DFT results

r2SCAN meta-GGA gives Al2In2NP3 (space group Cm) a highest zone-centre vibration of the computed cell of 493.3 cm⁻¹ and an energy of mixing from In4NP3 and Al4NP3 in the Cm structure of 52.15 meV/atom.
r²SCAN+rVV10 predicts that germanium selenide (space group P2_1/m, No. 11) (lattice fixed to that of GeS) has a highest zone-centre vibration of the computed cell of 245.6 cm⁻¹.
SevenNet-l3i5+D3(BJ) (machine-learned potential) gives Mg3ZnHg2O6 (space group Pm) a highest zone-centre vibration of the computed cell of 712.8 cm⁻¹ and an energy of mixing from Zn2HgO3 and Mg2HgO3 in the R-3m structure of 0.266 meV/atom.
r²SCAN+D4 predicts that CdTe2Zn (space group Pmc2_1, No. 26) has a highest zone-centre vibration of the computed cell of 179.5 cm⁻¹.
MACE-MPA-0 (machine-learned potential) gives In2AlSb3 (space group Cm) a highest zone-centre vibration of the computed cell of 285.6 cm⁻¹.
HSE06 hybrid DFT predicts that At2BaCaH2O2 (space group Cm, No. 8) has a highest zone-centre vibration of the computed cell of 3815 cm⁻¹ and an energy of mixing from CaHOAt and BaHOAt in the C2/m structure of 14.11 meV/atom.
PET-MAD-S 1.6 (machine-learned potential) predicts that BiGa2Sb (space group P-4m2, No. 115) has a highest zone-centre vibration of the computed cell of 205.3 cm⁻¹ and an energy of mixing from GaSb and GaBi in the F-43m structure of 9.327 meV/atom.
HSE06+D3(BJ) predicts that Br2FLu (space group Immm, No. 71) has a highest zone-centre vibration of the computed cell of 523.6 cm⁻¹.
PET-MAD-S 1.6 (machine-learned potential) gives CaHfSb2 (space group Cm, No. 8) a highest zone-centre vibration of the computed cell of 192.3 cm⁻¹.
DFT (PBEsol) gives Ag2S5Sb2Se (space group Cm, No. 8) a highest zone-centre vibration of the computed cell of 438.2 cm⁻¹.
DFT (PBEsol) predicts that HgMg3STe3 (space group Amm2) has a highest zone-centre vibration of the computed cell of 318.3 cm⁻¹.
r2SCAN meta-GGA predicts that Sn5SiN8 (space group Pm) has a highest zone-centre vibration of the computed cell of 909.0 cm⁻¹.
DFT (PBEsol) gives K2Na2S3SeZr (space group Cm, No. 8) a highest zone-centre vibration of the computed cell of 379.2 cm⁻¹.
HSE06 hybrid DFT gives Br4Cs2F2GeSn (space group Pm, No. 6) (remark: doubtful: two programs disagree under PBEsol) a highest zone-centre vibration of the computed cell of 525.0 cm⁻¹.
HSE06 hybrid DFT predicts that stannite CdCu2SiTe4 has a highest zone-centre vibration of the computed cell of 367.4 cm⁻¹.
HSE06 hybrid DFT predicts that VTlF3 (space group Pm-3m) (remark: doubtful: two programs disagree under PBEsol) has a highest zone-centre vibration of the computed cell of 485.4 cm⁻¹.
DFT-LDA gives BrClSb2Se2 (space group Pm, No. 6) a highest zone-centre vibration of the computed cell of 223.8 cm⁻¹ and an energy of mixing from SbSeCl and SbSeBr in the P3m1 structure of 2.107 meV/atom.
PET-OMat-S+D3(BJ) (machine-learned potential) predicts that indium selenoiodide (space group C2/m, No. 12) has a highest zone-centre vibration of the computed cell of 213.7 cm⁻¹.
r2SCAN meta-GGA gives CoFe2Hf3Pt6 (space group C2/m, No. 12) (remark: doubtful: the result may have an error that comes from the set-up or the analysis) a highest zone-centre vibration of the computed cell of 209.2 cm⁻¹.
DFT (PBEsol) gives O4SnZr (space group P2_12_12_1, No. 19) a highest zone-centre vibration of the computed cell of 740.8 cm⁻¹ and an energy of mixing from ZrO2 and SnO2 in the Pbca structure of 16.85 meV/atom.
r2SCAN meta-GGA predicts that Ba3CaSi8 (space group R32, No. 155) has a highest zone-centre vibration of the computed cell of 396.8 cm⁻¹ and an energy of mixing from BaSi2 and CaSi2 in the P4332 structure of 5.736 meV/atom.
HISS gives Mg3STe2 (space group Imm2) a highest zone-centre vibration of the computed cell of 330.3 cm⁻¹.
DFT (PBEsol) predicts that Cd4SeTe3 (space group P-43m, No. 215) has a highest zone-centre vibration of the computed cell of 165.9 cm⁻¹ and an energy of mixing from CdTe and CdSe in the F-43m structure of 9.787 meV/atom.
MACE-MPA-0 (machine-learned potential) gives Cs2SrMnI5Br (space group I4mm) a highest zone-centre vibration of the computed cell of 162.3 cm⁻¹.